At the LAK on r²SCAN geometries level, an In atom (neighbours O at 2.12, 2.16, 2.17 and 2.26 Å; nearest metal In at 3.16 Å; 1.87 Å from the defect) with the most spin in its sphere at an O vacancy (charge +1; the missing O was bonded to 2 In and 1 Ga; nearest metals In at 1.9 Å, Ga at 2.2 Å, In at 2.2 Å, Zn at 3.8 Å and In at 3.9 Å) in amorphous In-Ga-Zn oxide (In:Ga:Zn = 2:1:1) (remark: a learned potential made the glass; this form is never the stable one in HSE06) shows a local s spin magnetization inside the PAW sphere of 0.124 electrons, a p-electron spin moment of the atom within its PAW sphere of 0.106 electrons and a d-orbital spin population in the atom's PAW sphere of -0.003 electrons.

At the ωB97M-V without VV10//ωB97X-D3(BJ) level, gaseous Ru(allyl)(CO)3 (name: (allyl)tricarbonylruthenium) (remark: not checked against measurements) shows a rotationally averaged electronic polarisability in the static limit of 17.6 Å3.